Simulation summary

MgLa2InN (P4/mmm), neutral In interstitial, 30-atom cell by r2SCAN+D3(BJ)-ATM => DOS near E_F (about ±0.4 eV) 0.393 states/eV per atom
Fe3Ni7 (C2/m, monoclinic) by PET-OMat-S (machine-learned potential) (remark: without LO-TO splitting) => top zone-centre optical mode 277 cm⁻¹
GeSiC (I-4m2, tetragonal), (100)-oriented surface, 10.0 Å thick by PBEsol => DOS near E_F (about ±0.2 eV) 0.153 states/eV per atom
Co3Pd (P6_3/mmc, hexagonal), (0001)-oriented surface, 8.2 Å thick by r2SCAN => surface formation energy 2.0 J m⁻²
In8MgSe7 (P3m1, trigonal), distant dopant pair by MACE-MPA-0 (machine-learned potential) (remark: doubtful: it includes the strain energy of another functional's geometry) => pair interaction energy (negative = attractive) -0.712 eV
Y3CuO6 (P-1, triclinic), Lu on the Y site (Lu_Y) (6-fold site), 1 out of 9 by HSE12 => theoretical energy of the lowest unoccupied state relative to the highest occupied state 2.817 eV
W2SnS4Se2 (Cm, monoclinic) by LDA => theoretical E_gap 0.3 eV
tetragonal SrTiO3 (I4/mcm), Lu substituting for Ti, 1 in 8 by HSE06 (remark: doubtful: it includes the strain energy of another functional's geometry) => ΔE_sub 3.6 eV